Relaxed structures from a DFT study of interstitial H near the interface of HfO2/SiO2 on Si(001)

They can include metastable forms and reference structures, such as a clean host or a free molecule. Learned potentials proposed many of the starting structures, and made any amorphous part.

A periodic cell (H5Hf33O130Si122, charge -1), relaxed in r2SCAN:
290
Lattice="10.8885 0 0 0 10.8885 0 1.0762 -0.3654 37.9438" pbc="T T T"
O 2.858 2.723 0.162
O 8.313 8.097 0.22
Si 4.041 3.846 0.278
Si 9.46 9.25 0.254
Si 1.592 1.728 0.411
Si 1.998 7.027 0.366
Si 4.101 9.37 0.411
Si 7.515 1.777 0.519
Si 7.197 6.951 0.498
Si 9.184 3.566 0.588
Si 0.242 8.132 1.536
Si 2.825 0.039 1.605
Si 5.685 2.76 1.63
Si 8.482 0.01 1.696
Si 3.03 5.45 1.715
Si 5.631 8.182 1.741
Si 0.098 2.753 1.849
Si 8.309 5.365 1.795
Si 4.276 1.365 2.963
Si 9.785 6.78 2.993
Si 1.529 9.517 2.992
Si 7.035 9.564 3.037
Si 1.561 4.146 3.065
Si 4.339 6.792 3.126
Si 9.778 1.282 3.185
Si 6.927 4.081 3.15
Si 5.63 0.016 4.378
Si 2.931 2.725 4.367
Si 8.348 2.691 4.44
Si 0.215 5.478 4.438
Si 2.91 8.178 4.385
Si 8.403 8.155 4.362
Si 5.645 5.451 4.525
Si 0.254 10.825 4.486
Si 6.979 1.35 5.783
Si 1.606 1.36 5.782
Si 4.25 4.069 5.798
Si 9.733 4.079 5.774
Si 1.567 6.834 5.784
Si 7.057 6.823 5.798
Si 4.285 9.532 5.761
Si 9.733 9.486 5.792
Si 8.361 -0.016 7.115
Si 0.215 2.716 7.131
Si 5.635 2.72 7.139
Si 2.91 5.459 7.136
Si 5.662 8.178 7.136
Si 2.95 0.008 7.159
Si 8.392 5.439 7.162
Si 0.203 8.149 7.165
Si 9.717 1.349 8.478
Si 4.312 1.371 8.527
Si 1.561 4.104 8.497
Si 6.999 4.073 8.501
Si 4.294 6.798 8.494
Si 9.742 6.797 8.541
Si 1.569 9.519 8.501
Si 7.026 9.534 8.509
Si 11.056 -0.031 9.836
Si 2.953 2.774 9.847
Si 5.692 0.017 9.873
Si 8.348 2.697 9.856
Si 5.648 5.436 9.867
Si 11.096 5.432 9.892
Si 2.95 8.17 9.86
Si 8.366 8.165 9.887
Si 1.559 1.37 11.087
Si 9.682 4.072 11.208
Si 1.584 6.812 11.225
Si 6.987 6.804 11.236
Si 4.35 9.53 11.204
Si 7.027 1.351 11.295
Si 4.317 4.098 11.283
Si 9.707 9.527 11.277
Si 2.962 0.075 12.418
Si 11.059 2.646 12.451
Si 8.335 5.446 12.592
Si 2.964 5.51 12.617
Si 5.677 8.179 12.639
Si 11.111 8.164 12.592
Si 8.33 -0.046 12.707
Si 5.679 2.722 12.67
Si 1.531 4.034 13.725
Si 1.665 9.598 13.77
Si 4.279 1.305 13.943
Si 9.781 1.315 13.949
Si 9.732 6.803 13.944
Si 7.009 4.11 14.055
Si 4.25 6.923 14.058
Si 7.002 9.474 14.166
Si 2.628 2.513 15.085
Si 10.938 5.173 15.089
Si 0.555 0.176 15.192
Si 8.723 2.951 15.222
Si 5.841 5.769 15.322
Si 3.278 8.777 15.252
Si 5.099 10.398 15.256
Si 8.244 7.84 15.474
O 1.567 1.387 15.612
O 9.845 4.072 15.686
O 7.061 6.759 15.774
H 0.849 5.805 16.16
O 3.059 3.318 16.423
O 8.183 2.172 16.551
O 11.208 10.257 16.598
H 5.379 -0.052 16.653
O 5.068 5.438 16.714
O 2.501 8.676 16.721
O 8.923 8.11 16.947
Si 1.294 9.38 17.585
O 6.483 3.61 17.827
Si 7.842 2.749 18.035
Si 2.588 3.381 17.977
O 10.033 5.925 17.963
O 1.063 3.982 18.067
Si 5.303 4.68 18.12
Si 9.79 7.512 18.203
O 11.232 8.249 18.237
O 9.22 3.493 18.503
O 2.677 1.904 18.596
O 3.826 4.221 18.638
Si 10.501 4.515 18.649
O 1.968 10.279 18.743
O 7.37 1.589 19.026
O 5.943 5.613 19.268
Si 2.079 0.783 19.591
O 8.999 7.751 19.618
O 0.573 1.304 19.927
O 6.636 10.124 19.992
O 10.736 4.79 20.206
Si 7.507 0.592 20.288
O 9.115 0.319 20.381
Si 6.387 5.257 20.793
O 2.944 0.622 20.932
O 7.832 4.595 21.04
Si 10.358 1.076 21.063
Si 9.206 8.037 21.214
O 5.285 4.225 21.418
Hf 5.981 8.875 21.357
O 6.389 6.738 21.468
O 10.391 9 21.518
O 3.237 5.803 21.633
O 7.093 1.212 21.703
Hf 9.715 4.5 21.819
O 4.124 8.275 21.781
O 10.001 2.466 21.886
O 7.875 8.629 22.043
O 9.34 6.633 22.078
O 1.544 7.751 22.126
O 2.884 3.185 22.19
Si 3.898 4.43 22.193
Si 3.011 7.24 22.332
O 10.957 0.313 22.359
O 5.326 10.353 22.609
Hf 3.219 1.097 22.864
O 11.29 4.809 23.112
Hf 0.69 9.289 23.099
Hf 7.578 6.708 23.313
O 2.577 10.006 23.32
Hf 6.547 0.883 23.604
O 4.946 2.046 23.617
O 1.584 1.833 23.711
O 3.834 4.703 23.834
O 6.461 5.104 23.769
O 8.853 4.882 23.904
Hf 10.434 1.581 23.992
O 8.397 2.011 24.014
O 3.343 7.282 24.007
O 5.863 7.686 23.995
Hf 1.877 3.846 24.162
Hf 4.407 9.258 24.166
O 11.431 7.875 24.617
Hf 10.424 6.056 24.675
O 10.641 10.633 24.741
O 8.713 7.461 24.783
Hf 7.485 3.642 24.938
O 6.221 10.145 24.913
Hf 5.028 5.997 24.973
O 3.746 0.406 25.103
O 11.037 3.114 25.266
O 1.394 5.524 25.369
O 6.573 1.682 25.603
O 5.606 4.098 25.831
O 2.754 3.045 25.882
Hf 4.62 2.264 26.027
Hf 2.083 7.35 25.971
O 3.668 8.783 26.026
O 6.684 6.279 26.315
O 3.73 6.115 26.532
O 8.592 9.729 26.533
O 9.845 6.04 26.559
O 1.473 0.809 26.847
O 8.045 3.717 26.819
Hf 8.293 7.556 26.803
Hf 10.486 10.44 26.782
Hf 6.771 10.573 26.807
O 1.25 9.132 26.885
Hf 3.004 10.472 26.92
O 9.95 1.474 26.987
Hf 1.009 2.755 27.158
O 4.784 0.624 27.406
O 6.464 8.739 27.611
Hf 6.521 4.793 27.802
O 1.553 6.763 27.933
O 5.108 3.132 27.996
O 9.913 7.97 28.081
O 7.384 1.026 28.21
O 10.432 3.92 28.173
Hf 8.905 2.495 28.338
O 2.347 3.863 28.311
Hf 3.264 5.756 28.524
O 8.09 6.055 28.461
Hf 10.047 5.874 28.692
O 5.311 6.066 28.888
H 3.623 7.667 28.855
O 2.669 9.864 28.92
O 10.603 10.37 28.87
Hf 11.682 8.55 28.98
Hf 5.695 1.669 29.257
O 0.974 1.911 29.329
Hf 5.586 8.112 29.338
O 7.296 3.425 29.376
O 5.415 10.462 29.713
O 3.762 1.532 29.917
O 11.085 6.961 30.145
Hf 2.406 3.018 30.169
O 9.317 1.916 30.251
O 2.928 5.158 30.395
O 7.203 8.024 30.384
Hf 3.608 10.384 30.549
Hf 10.919 0.53 30.572
O 9.543 4.672 30.736
O 11.763 9.385 30.9
O 4.44 8.522 30.994
O 5.852 2.534 31.237
Hf 7.93 3.281 31.355
O 1.944 0.876 31.616
O 1.072 3.719 31.625
Si 10.587 4.513 31.946
Si 7.649 8.384 31.885
O 3.505 3.408 32.079
O 7.078 4.95 32.096
O 9.136 7.872 32.149
Hf 11.124 7.879 32.121
O 7.461 9.963 32.192
O 9.886 0.118 32.258
O 2.38 7.238 32.289
Si 4.83 2.617 32.505
Hf 2.508 5.213 32.453
O 7.814 1.722 32.578
O 11.225 5.823 32.633
O 6.505 7.617 32.845
O 3.179 9.856 32.754
Si 8.392 0.247 32.851
O 4.252 1.137 32.896
Si 2.734 0.498 33.003
O 4.716 5.963 32.956
Hf 4.043 7.98 32.984
O 9.786 3.593 33.062
Si 6.365 5.956 33.109
O 5.438 3.322 33.852
O 11.153 8.712 33.94
O 1.91 0.807 34.325
O 2.428 5.196 34.429
O 8.204 0.051 34.481
O 7.154 5.808 34.539
Si 9.979 3.435 34.712
O 3.399 7.622 34.863
O 11.502 2.902 35.097
O 8.796 2.481 35.231
O 9.61 4.891 35.3
O 9.23 7.445 35.267
Si 1.949 1.976 35.448
O 3.484 2.548 35.356
Si 5.111 2.801 35.369
Si 2.423 6.448 35.442
Si 10.73 8.118 35.359
Si 7.803 1.223 35.514
O 6.193 1.572 35.528
Si 8.458 6.037 35.481
O 11.8 6.968 35.749
O 5.437 3.8 36.627
O 10.781 9.206 36.609
O 1.854 1.276 36.915
O 2.841 5.867 36.916
O 8.164 0.755 37.02
O 7.848 5.97 36.993
H 5.828 9.575 37.146
H 10.762 3.648 37.219
O 4.096 7.866 37.892

A periodic cell (H5Hf33O130Si122, charge +1), relaxed in r2SCAN:
290
Lattice="10.8885 0 0 0 10.8885 0 1.0762 -0.3654 37.9438" pbc="T T T"
O 2.853 2.734 0.096
O 8.319 8.113 0.157
Si 4.031 3.86 0.269
Si 9.459 9.271 0.26
Si 1.594 1.738 0.401
Si 2.004 7.054 0.362
Si 4.101 9.391 0.396
Si 7.2 6.977 0.483
Si 7.509 1.806 0.569
Si 9.18 3.584 0.589
Si 0.243 8.152 1.531
Si 2.827 0.056 1.595
Si 5.67 2.79 1.641
Si 8.483 0.025 1.706
Si 3.029 5.468 1.704
Si 5.632 8.203 1.724
Si 0.104 2.773 1.834
Si 8.309 5.392 1.781
Si 4.269 1.385 2.962
Si 9.784 6.801 2.986
Si 1.531 9.539 2.985
Si 7.031 9.578 3.035
Si 6.926 4.113 3.145
Si 1.561 4.165 3.056
Si 4.344 6.811 3.112
Si 9.788 1.303 3.179
Si 5.629 0.035 4.371
Si 2.928 2.747 4.364
Si 8.351 2.714 4.426
Si 0.215 5.498 4.428
Si 2.914 8.197 4.372
Si 8.404 8.174 4.357
Si 0.259 -0.043 4.481
Si 5.646 5.476 4.522
Si 1.607 1.381 5.778
Si 6.982 1.372 5.769
Si 4.252 4.09 5.789
Si 9.734 4.1 5.763
Si 7.058 6.845 5.795
Si 1.569 6.855 5.771
Si 9.735 9.508 5.783
Si 4.285 9.551 5.752
Si 8.363 0.007 7.103
Si 0.215 2.738 7.122
Si 5.638 2.74 7.127
Si 2.911 5.481 7.124
Si 5.663 8.201 7.128
Si 2.953 0.027 7.15
Si 8.394 5.459 7.153
Si 0.207 8.169 7.152
Si 4.316 1.389 8.515
Si 9.717 1.371 8.468
Si 1.563 4.125 8.483
Si 6.999 4.093 8.489
Si 4.295 6.819 8.484
Si 9.745 6.818 8.528
Si 1.57 9.539 8.491
Si 7.028 9.557 8.496
Si 11.057 -0.01 9.823
Si 8.348 2.718 9.844
Si 2.957 2.795 9.829
Si 5.695 0.035 9.863
Si 5.65 5.457 9.855
Si 11.1 5.455 9.878
Si 2.951 8.191 9.85
Si 8.369 8.189 9.871
Si 1.564 1.391 11.068
Si 9.685 4.096 11.189
Si 1.586 6.833 11.215
Si 6.99 6.829 11.218
Si 4.354 9.547 11.194
Si 7.029 1.37 11.282
Si 4.318 4.115 11.267
Si 9.707 9.549 11.264
Si 2.968 0.098 12.4
Si 11.062 2.668 12.427
Si 2.966 5.525 12.602
Si 8.343 5.476 12.571
Si 5.681 8.193 12.63
Si 11.111 8.187 12.578
Si 8.331 -0.026 12.695
Si 5.679 2.74 12.654
Si 1.528 4.052 13.708
Si 1.67 9.621 13.749
Si 4.282 1.323 13.931
Si 9.789 1.339 13.926
Si 9.735 6.83 13.935
Si 7.016 4.135 14.023
Si 4.254 6.928 14.048
Si 7.001 9.496 14.157
Si 2.625 2.529 15.061
Si 10.941 5.196 15.073
Si 0.562 0.202 15.167
Si 8.734 2.988 15.182
Si 3.279 8.781 15.222
Si 5.092 10.411 15.245
Si 5.855 5.777 15.308
Si 8.238 7.861 15.46
O 1.572 1.405 15.628
O 9.849 4.099 15.695
O 7.061 6.777 15.777
H 0.844 5.821 16.158
O 3.061 3.357 16.398
O 8.174 2.214 16.514
H 5.364 -0.044 16.648
O 11.196 10.262 16.571
O 5.122 5.415 16.724
O 2.484 8.653 16.693
O 8.902 8.116 16.96
Si 1.279 9.368 17.531
Si 2.595 3.404 17.941
O 6.474 3.559 17.934
Si 7.863 2.732 18.007
O 10.024 5.93 17.996
O 1.068 3.991 18.08
Si 5.31 4.664 18.126
Si 9.781 7.522 18.191
O 11.217 8.264 18.242
O 9.224 3.484 18.522
O 2.689 1.916 18.55
O 3.822 4.23 18.643
Si 10.501 4.51 18.633
O 1.962 10.268 18.698
O 7.469 1.502 18.96
O 5.937 5.594 19.307
Si 2.07 0.781 19.494
O 9.001 7.749 19.639
O 0.573 1.312 19.874
O 6.683 10.078 19.985
Si 7.545 0.558 20.245
O 10.73 4.766 20.213
O 9.138 0.27 20.458
Si 6.384 5.195 20.808
O 2.935 0.611 20.854
Si 10.407 1.056 21.04
O 7.832 4.551 21.102
Si 9.189 7.999 21.228
Hf 6.002 8.8 21.29
O 5.288 4.159 21.45
O 6.37 6.662 21.531
O 7.075 1.226 21.636
O 10.345 8.971 21.612
O 3.257 5.772 21.685
Hf 9.729 4.489 21.81
O 10.049 2.434 21.904
O 4.161 8.238 21.96
O 9.322 6.594 22.096
O 7.841 8.572 22.061
O 2.845 3.166 22.183
Si 3.896 4.378 22.203
O 1.551 7.714 22.152
O 11.082 0.303 22.317
Si 3.007 7.192 22.394
O 5.406 10.272 22.567
Hf 3.14 1.044 22.754
Hf 0.697 9.257 23.112
O 11.298 4.841 23.157
Hf 7.573 6.632 23.336
O 2.593 9.977 23.288
Hf 6.584 0.849 23.511
O 4.897 1.946 23.574
O 1.6 1.823 23.741
O 6.467 5.002 23.838
Hf 10.443 1.558 23.93
O 3.849 4.61 23.866
O 8.415 1.984 23.998
O 8.862 4.871 23.967
O 3.311 7.21 24.085
O 5.869 7.595 24.085
Hf 4.447 9.198 24.12
Hf 1.85 3.833 24.166
Hf 10.424 6.041 24.734
O 11.478 7.84 24.663
O 10.641 10.608 24.711
O 8.735 7.454 24.793
O 6.231 10.142 24.878
Hf 7.516 3.6 25.003
Hf 5.047 5.913 25.018
O 3.727 0.324 25.084
O 11.006 3.082 25.248
O 6.584 1.668 25.532
O 1.375 5.492 25.495
Hf 4.546 2.183 25.697
O 2.728 3.015 25.893
O 5.6 4.005 25.958
Hf 2.154 7.321 25.976
O 3.704 8.775 26.043
O 6.724 6.261 26.336
O 3.741 6.047 26.547
O 8.616 9.763 26.514
O 9.801 6.017 26.627
Hf 6.83 -0.243 26.736
Hf 10.527 10.441 26.747
O 1.466 0.758 26.839
Hf 8.3 7.593 26.784
O 8.037 3.738 26.897
O 1.272 9.079 26.919
Hf 3.043 10.476 26.925
O 9.933 1.457 27.002
Hf 0.948 2.706 27.14
O 4.71 0.89 27.355
O 6.489 8.825 27.55
Hf 6.586 4.882 27.887
O 9.944 7.941 28.08
O 7.293 1.123 28.178
O 10.403 3.914 28.195
O 2.011 6.84 28.232
O 2.267 3.724 28.314
Hf 8.905 2.472 28.39
O 4.94 3.674 28.464
Hf 3.56 5.3 28.486
O 8.018 6.179 28.565
Hf 9.929 5.833 28.763
O 5.295 6.359 28.862
O 2.733 9.758 28.912
O 10.573 10.375 28.859
Hf 11.65 8.625 28.997
H 1.512 6.519 29.055
Hf 5.626 1.831 29.218
O 0.882 1.861 29.345
O 7.327 3.454 29.395
Hf 5.782 8.309 29.384
O 5.441 10.519 29.665
O 3.73 1.514 29.871
O 11.204 6.871 30.043
Hf 2.324 2.936 30.209
O 9.263 1.877 30.293
O 2.894 5.094 30.334
O 7.401 8.22 30.349
Hf 3.642 10.389 30.535
Hf 10.868 0.506 30.619
O 9.542 4.678 30.727
O 4.43 8.492 30.876
O 11.686 9.373 30.904
O 5.849 2.5 31.223
Hf 7.925 3.24 31.414
O 1.928 0.865 31.584
O 1.046 3.687 31.658
Si 7.729 8.394 31.924
O 3.5 3.378 32.048
Si 10.569 4.505 31.959
O 7.062 4.927 32.056
O 9.19 7.804 32.146
O 2.4 7.213 32.227
Hf 11.176 7.863 32.191
O 9.887 0.147 32.327
O 7.501 9.939 32.305
Si 4.825 2.591 32.501
Hf 2.523 5.182 32.451
O 7.774 1.698 32.629
O 11.235 5.814 32.615
O 6.513 7.585 32.732
O 3.172 9.831 32.667
O 4.244 1.095 32.825
Si 8.399 0.253 32.948
O 4.72 5.95 32.919
Si 2.722 0.472 32.981
O 9.729 3.595 33.044
Hf 4.055 7.954 32.954
Si 6.373 5.936 33.081
O 5.428 3.302 33.831
O 11.174 8.738 33.934
O 1.907 0.776 34.298
O 2.437 5.21 34.398
O 7.174 5.832 34.492
O 8.226 0.06 34.559
Si 9.959 3.434 34.721
O 3.4 7.622 34.79
O 11.488 2.88 35.035
O 8.758 2.508 35.231
O 9.242 7.467 35.213
O 3.465 2.541 35.288
O 9.622 4.915 35.255
Si 1.936 1.957 35.432
Si 5.092 2.799 35.372
Si 2.43 6.456 35.435
Si 10.732 8.142 35.373
O 6.17 1.567 35.514
Si 8.47 6.06 35.468
Si 7.783 1.244 35.571
O 11.806 6.977 35.69
O 5.422 3.817 36.597
O 10.801 9.226 36.598
O 1.85 1.271 36.89
O 2.856 5.895 36.891
O 7.852 5.996 36.962
O 8.141 0.793 37.063
H 5.824 9.595 37.126
H 10.727 3.629 37.192
O 4.095 7.89 37.852

A periodic cell (H5Hf33O130Si122, charge +1), relaxed in r2SCAN:
290
Lattice="10.8885 0 0 0 10.8885 0 1.0762 -0.3654 37.9438" pbc="T T T"
O 2.852 2.764 0.093
O 8.314 8.14 0.153
Si 4.013 3.907 0.279
Si 9.444 9.309 0.261
Si 1.596 1.763 0.399
Si 1.991 7.086 0.361
Si 4.099 9.414 0.397
Si 7.196 7.007 0.496
Si 7.497 1.847 0.604
Si 9.177 3.61 0.604
Si 0.233 8.187 1.528
Si 2.827 0.083 1.593
Si 8.472 0.052 1.717
Si 5.655 2.834 1.655
Si 3.008 5.501 1.713
Si 5.625 8.229 1.732
Si 0.104 2.792 1.836
Si 8.307 5.421 1.789
Si 4.263 1.411 2.964
Si 9.781 6.829 2.987
Si 1.528 9.565 2.983
Si 7.025 9.6 3.043
Si 1.552 4.186 3.063
Si 4.336 6.835 3.116
Si 9.787 1.324 3.183
Si 6.923 4.144 3.154
Si 5.621 0.059 4.373
Si 8.346 2.735 4.425
Si 2.921 2.766 4.367
Si 0.208 5.519 4.43
Si 2.907 8.22 4.372
Si 8.398 8.195 4.361
Si 0.256 -0.024 4.483
Si 5.638 5.501 4.527
Si 1.603 1.398 5.78
Si 6.98 1.39 5.768
Si 4.248 4.106 5.79
Si 9.728 4.118 5.763
Si 1.566 6.872 5.769
Si 7.053 6.864 5.797
Si 9.733 9.524 5.784
Si 4.279 9.57 5.751
Si 2.947 0.041 7.15
Si 8.358 0.022 7.1
Si 0.208 2.752 7.12
Si 5.634 2.753 7.125
Si 2.907 5.496 7.121
Si 5.656 8.217 7.127
Si 8.387 5.472 7.152
Si 0.202 8.182 7.151
Si 4.314 1.398 8.511
Si 9.713 1.382 8.465
Si 1.56 4.136 8.477
Si 6.996 4.103 8.488
Si 4.291 6.83 8.481
Si 9.743 6.827 8.524
Si 1.567 9.548 8.489
Si 7.026 9.569 8.491
Si 11.052 -0.004 9.819
Si 8.343 2.724 9.841
Si 2.954 2.803 9.82
Si 2.946 8.196 9.848
Si 5.691 0.041 9.857
Si 5.645 5.465 9.851
Si 11.097 5.46 9.871
Si 8.365 8.196 9.863
Si 1.564 1.396 11.057
Si 9.684 4.1 11.182
Si 1.581 6.833 11.21
Si 6.989 6.834 11.209
Si 4.354 9.547 11.188
Si 7.024 1.371 11.276
Si 4.314 4.119 11.259
Si 9.702 9.55 11.257
Si 2.966 0.099 12.387
Si 11.062 2.669 12.415
Si 5.673 2.74 12.643
Si 2.961 5.523 12.596
Si 8.343 5.481 12.559
Si 5.681 8.191 12.626
Si 11.103 8.184 12.571
Si 8.324 -0.029 12.687
Si 1.526 4.048 13.703
Si 1.672 9.613 13.728
Si 4.279 1.318 13.92
Si 9.79 1.331 13.906
Si 9.729 6.827 13.934
Si 7.019 4.132 14.002
Si 4.258 6.916 14.039
Si 7 9.491 14.154
Si 0.556 0.182 15.146
Si 2.616 2.512 15.05
Si 10.936 5.189 15.066
Si 8.733 2.978 15.155
Si 3.283 8.771 15.198
Si 5.089 10.407 15.234
Si 5.856 5.756 15.3
Si 8.228 7.851 15.465
O 1.563 1.387 15.609
O 9.844 4.087 15.678
O 7.046 6.769 15.778
H 0.838 5.816 16.15
O 3.05 3.321 16.396
O 8.158 2.19 16.47
O 11.189 10.232 16.543
H 5.353 -0.049 16.638
O 5.131 5.346 16.706
O 2.486 8.63 16.662
O 8.889 8.104 16.964
Si 1.276 9.336 17.499
Si 2.556 3.374 17.932
O 6.418 3.439 17.931
Si 7.846 2.672 17.975
O 1.034 3.97 18.04
O 10 5.902 17.968
Si 5.291 4.584 18.106
Si 9.783 7.494 18.179
O 11.227 8.22 18.202
O 9.182 3.467 18.483
O 2.606 1.892 18.555
O 3.795 4.188 18.632
Si 10.468 4.48 18.604
O 1.954 10.232 18.667
O 7.534 1.413 18.913
O 5.948 5.507 19.274
Si 2.03 0.729 19.49
O 9.047 7.719 19.642
O 11.422 1.192 19.937
O 6.662 10.039 19.961
Si 7.527 0.512 20.232
O 10.703 4.71 20.183
O 9.097 0.188 20.54
O 2.933 0.556 20.822
Si 6.364 5.126 20.786
Si 10.367 0.981 21.115
O 7.815 4.519 21.134
Si 9.235 7.947 21.236
Hf 6.005 8.741 21.26
O 5.276 4.09 21.434
O 6.329 6.597 21.496
O 7.015 1.24 21.58
O 3.264 5.724 21.678
O 10.379 8.916 21.662
Hf 9.732 4.391 21.795
O 10.036 2.379 21.922
O 4.162 8.196 21.928
O 7.849 8.482 22.011
O 9.377 6.53 22.093
O 2.836 3.12 22.16
Si 3.89 4.327 22.196
O 1.563 7.664 22.202
O 11.009 0.238 22.419
Si 3.028 7.143 22.397
O 5.461 10.201 22.541
Hf 3.135 1.013 22.709
O 11.309 4.761 23.101
Hf 0.742 9.234 23.162
Hf 7.561 6.53 23.252
O 2.648 9.957 23.292
Hf 6.59 0.81 23.462
O 4.863 1.845 23.571
O 1.61 1.757 23.73
O 3.858 4.538 23.863
O 8.876 4.81 23.941
O 6.463 4.934 23.862
O 8.451 1.885 24.011
Hf 10.467 1.437 24.083
O 3.35 7.144 24.07
O 5.893 7.523 24.052
Hf 4.487 9.141 24.12
Hf 1.846 3.778 24.16
Hf 10.473 6.053 24.574
O 8.723 7.431 24.653
O 11.486 7.852 24.693
O 6.256 10.111 24.848
O 10.836 10.539 24.895
Hf 7.542 3.548 25.009
Hf 5.033 5.87 25.018
O 3.772 0.229 25.213
O 11.056 3.009 25.275
O 1.374 5.467 25.38
O 6.594 1.658 25.473
Hf 4.552 2.117 25.717
O 2.732 2.944 25.893
O 5.631 3.971 25.994
Hf 2.148 7.299 26.007
O 3.813 8.64 26.014
O 6.696 6.295 26.344
O 8.673 9.817 26.321
O 9.851 6.118 26.493
Hf 6.957 -0.181 26.65
O 3.723 6.004 26.578
Hf 8.279 7.621 26.6
O 8.092 3.74 26.893
O 10.044 1.363 27.016
O 1.488 9.027 26.991
Hf 10.649 10.226 26.955
Hf 3.186 10.314 27.009
Hf 1.018 2.562 27.147
O 1.582 0.62 27.175
O 4.827 0.952 27.406
O 6.599 8.918 27.574
Hf 6.66 4.921 27.89
O 9.838 8.239 27.858
O 1.565 6.455 28.007
O 7.36 1.177 28.112
O 10.486 3.861 28.12
O 2.324 3.615 28.337
Hf 8.988 2.407 28.389
O 4.972 3.816 28.5
Hf 3.503 5.246 28.479
Hf 10.176 5.791 28.495
O 8.204 6.217 28.483
H 1.457 7.16 28.67
O 3.872 9.52 28.835
O 5.267 6.438 28.865
O 9.991 10.529 29.06
Hf 5.709 1.915 29.195
Hf 5.632 8.336 29.242
O 11.688 1.88 29.405
O 7.362 3.468 29.354
O 3.733 1.541 29.807
Hf 9.614 8.665 29.785
O 10.769 7.042 30.03
O 5.8 0.066 30.092
Hf 2.298 2.894 30.242
O 2.852 5.102 30.345
O 7.47 8.47 30.259
O 9.198 1.944 30.358
Hf 4.012 10.538 30.624
Hf 10.784 0.606 30.73
O 9.555 4.631 30.707
O 11.268 9.44 30.888
O 4.792 8.645 31.085
O 5.811 2.713 31.205
Hf 7.907 3.315 31.39
O 1.894 0.918 31.588
O 1.039 3.707 31.71
O 9.199 8.082 31.938
Si 7.648 8.545 31.918
Si 10.546 4.522 31.952
O 7.118 5.045 32.029
O 3.449 3.39 32.104
O 2.432 7.272 32.156
Hf 11.297 7.912 32.199
O 9.808 0.321 32.447
Hf 2.496 5.195 32.424
O 7.42 10.058 32.361
Si 4.826 2.654 32.492
O 11.211 5.872 32.554
O 3.142 9.859 32.643
O 4.263 1.104 32.709
O 7.657 1.819 32.678
O 6.602 7.631 32.765
Si 2.711 0.506 32.948
O 4.759 6.021 32.928
Si 8.3 0.389 33.009
Hf 4.074 7.998 32.97
O 9.721 3.65 33.081
Si 6.41 5.987 33.087
O 5.4 3.346 33.844
O 11.135 8.774 33.925
O 1.947 0.814 34.294
O 2.417 5.29 34.372
O 7.171 5.842 34.513
O 8.129 0.134 34.606
Si 9.949 3.473 34.744
O 3.374 7.688 34.799
O 11.475 2.9 35.049
O 9.217 7.499 35.192
O 3.439 2.611 35.296
O 8.741 2.562 35.273
O 9.632 4.956 35.292
Si 1.929 1.989 35.434
Si 5.06 2.879 35.393
Si 2.413 6.512 35.435
Si 10.701 8.181 35.375
Si 8.464 6.085 35.486
Si 7.739 1.322 35.626
O 6.131 1.651 35.576
O 11.785 7.028 35.686
O 5.382 3.907 36.612
O 10.768 9.268 36.593
O 1.854 1.287 36.887
O 2.834 5.936 36.886
O 7.841 6.032 36.975
O 8.111 0.842 37.102
H 5.824 9.614 37.126
H 10.719 3.645 37.203
O 4.093 7.912 37.854
